Calculated properties

Formula	Symmetry	System	Functional	Result
GeSiO4	F-43m	-	HSE06	calculated VBM–CBM gap 6.24 eV
Cs2Ag4Cl4IBr	Pm	-0.8% uniaxial strain along [001]	CHGNet 0.3.0 (machine-learned potential)	strain energy 0.026 meV per atom; axial stress under uniaxial loading (tensile positive) -0.030 GPa
ferroelectric LiTaO3	-	-1.5% biaxial strain in the (0001) plane	PBEsol	strain energy 3.954 meV per atom; ⟨σ∥⟩ (tension positive) -3.680 GPa
B2 AuLi	-	-	PBEsol	crystal density 11.52 g/cc; cell parameter a 3.086 Å